First-principles data

Formula & Case & Method & Remark & Result \\
\hline
a-InGaZnO4 obtained at a quenching rate of 3 K ps⁻¹ & In atom (bonded to 4 O; to 5 O without the defect; 2.56 Å from the defect) at an O vacancy (charge 0; the missing O was bonded to 1 In, 1 Ga and 2 Zn; nearest metals Ga at 1.7 Å, Zn at 1.7 Å, In at 2.6 Å, Zn at 2.8 Å and Ga at 3.7 Å) & LAK on r²SCAN geometries & such values missed their lab check, which had only other elements; a learned potential made the glass & quadrupole coupling C_Q of ¹¹⁵In -262 MHz \\
amorphous oxide of In and Ga in the atomic ratio 3:1 & In atom (bonded to 6 O at 2.07 to 2.39 Å), defect-free, melt-quenched sample 1 & r²SCAN with semicore states & such values missed their lab check, which had only other elements; a learned potential made the glass & quadrupole coupling C_Q of ¹¹⁵In -265 MHz \\
amorphous InGaZnO_x (In/Ga/Zn molar ratio 3/1/1) & In atom (bonded to 5 O; 3.78 Å from the defect) at an O vacancy holding two H (charge +2; as one H on metal and a hydroxyl; the missing O was bonded to 1 In and 3 Zn; nearest metals In at 2.0 Å, Zn at 2.1 Å, Zn at 2.3 Å, Zn at 2.8 Å and Zn at 3.1 Å) & r2SCAN meta-GGA & such values missed their lab check, which had only other elements; a learned potential made the glass & quadrupole coupling C_Q of ¹¹⁵In 157 MHz; field-gradient asymmetry η 0.80 \\
amorphous InGaZnO_x (In/Ga/Zn molar ratio 4/2/3) & In atom (bonded to 6 O; 3.45 Å from the defect) at interstitial H (charge -1; as H on metal; nearest metals Zn at 1.6 Å, In at 1.9 Å, In at 2.4 Å, In at 3.1 Å and In at 3.2 Å) & r2SCAN meta-GGA & such values missed their lab check, which had only other elements; a learned potential made the glass; usually not the lowest form at this charge; includes a lasting rearrangement of the glass & quadrupole coupling C_Q of ¹¹⁵In -127 MHz; field-gradient asymmetry η 0.56 \\
amorphous In-Ga-Zn oxide (In:Ga:Zn = 1:1:4) & In atom (bonded to 5 O; 3.25 Å from the defect) at interstitial H (charge +1; as a hydroxyl; nearest metals Zn at 2.3 Å, Ga at 2.4 Å, Ga at 2.7 Å, Zn at 2.8 Å and Zn at 3.2 Å) & LAK on r²SCAN geometries & such values missed their lab check, which had only other elements; a learned potential made the glass; includes a lasting rearrangement of the glass & quadrupole coupling C_Q of ¹¹⁵In 282 MHz \\
amorphous In-Ga oxide (In:Ga = 1:2) & In atom (bonded to 6 O; 3.66 Å from the defect) at an O vacancy holding one H (charge +1; as H on metal; the missing O was bonded to 2 In and 1 Ga; nearest metals Ga at 1.9 Å, In at 2.2 Å, In at 2.4 Å, Ga at 3.0 Å and Ga at 3.4 Å) & HSE06 on r²SCAN geometries & such values missed their lab check, which had only other elements; a learned potential made the glass; the sign means little, as η is near 1 & quadrupole coupling C_Q of ¹¹⁵In 142 MHz \\
amorphous InGaZnO_x (In/Ga/Zn molar ratio 5/1/3) & In atom (neighbours O at 2.05, 2.13, 2.22 and 2.30 Å; H at 1.89 Å; nearest metal Ga at 2.95 Å; 1.89 Å from the defect) at an O vacancy holding one H (charge +1; as H on metal; the missing O was bonded to 2 In and 1 Zn; nearest metals In at 2.1 Å, In at 2.1 Å, Zn at 2.2 Å, In at 3.2 Å and Zn at 3.2 Å) & r2SCAN meta-GGA & such values missed their lab check, which had only other elements; a learned potential made the glass; the sign means little, as η is near 1 & quadrupole coupling C_Q of ¹¹⁵In 232 MHz; field-gradient asymmetry η 0.97 \\
amorphous In-Ga oxide (In:Ga = 1:1) & In atom (bonded to 4 O; 3.37 Å from the defect) at interstitial H (charge -1; as H on metal; nearest metals In at 1.8 Å, Ga at 2.3 Å, Ga at 2.9 Å, In at 3.0 Å and Ga at 3.2 Å) & r2SCAN meta-GGA & such values missed their lab check, which had only other elements; a learned potential made the glass; usually not the lowest form at this charge & quadrupole coupling C_Q of ¹¹⁵In -334 MHz; field-gradient asymmetry η 0.67 \\
amorphous InGaZnO_x (In/Ga/Zn molar ratio 4/1/1) & In atom (bonded to 5 O; 2.62 Å from the defect) at interstitial H (charge -1; as H on metal; nearest metals In at 1.8 Å, Zn at 2.1 Å, In at 2.6 Å, Zn at 2.8 Å and In at 3.0 Å) & HSE06 on r²SCAN geometries & such values missed their lab check, which had only other elements; a learned potential made the glass; usually not the lowest form at this charge & quadrupole coupling C_Q of ¹¹⁵In 162 MHz \\
amorphous oxide of In and Zn in the atomic ratio 2:1 & In atom (bonded to 5 O; 2.83 Å from the defect) at interstitial H (charge -1; as H on metal; nearest metals Zn at 1.7 Å, In at 2.0 Å, Zn at 2.7 Å, In at 2.8 Å and In at 3.2 Å) & LAK on r²SCAN geometries & such values missed their lab check, which had only other elements; a learned potential made the glass; usually not the lowest form at this charge; the sign means little, as η is near 1 & quadrupole coupling C_Q of ¹¹⁵In 149 MHz \\
amorphous oxide of In and Ga in the atomic ratio 2:1 & In atom (bonded to 6 O; 3.58 Å from the defect) at interstitial H (charge -1; as H on metal; nearest metals In at 1.8 Å, In at 2.2 Å, Ga at 2.3 Å, In at 2.6 Å and Ga at 3.5 Å) & LAK on r²SCAN geometries & such values missed their lab check, which had only other elements; a learned potential made the glass; usually not the lowest form at this charge & quadrupole coupling C_Q of ¹¹⁵In 97 MHz \\
amorphous In-Ga-Zn oxide (In:Ga:Zn = 10:1:1) & In atom (bonded to 5 O; 3.63 Å from the defect) at an O vacancy holding one H (charge +1; as H on metal; the missing O was bonded to 3 In; nearest metals In at 2.1 Å, In at 2.2 Å, In at 2.3 Å, In at 3.5 Å and In at 3.8 Å) & r2SCAN meta-GGA & such values missed their lab check, which had only other elements; a learned potential made the glass & quadrupole coupling C_Q of ¹¹⁵In -144 MHz; field-gradient asymmetry η 0.62 \\